DFT results

* La2PtCu4Ge3 [P-4m2]: r²SCAN nearest neighbours (Cu–Ge) 2.40 Å, nearest neighbours (Pt–Cu) 2.51 Å, nearest neighbours (La–Cu) 3.23 Å
* BaSr2Zn [P4mm]: r²SCAN nearest neighbours (Sr–Zn) 3.39 Å, nearest neighbours (Ba–Zn) 3.52 Å, nearest neighbours (Sr–Sr) 4.09 Å